DFT results

When TiNbCo2Pt2Al2 (space group C222) is calculated with LDA (remark: doubtful: it includes the strain energy of another functional's geometry), the TiCoPtAl–NbCoPtAl mixing energy (I-4m2 endmembers as reference) is 10.12 meV/atom.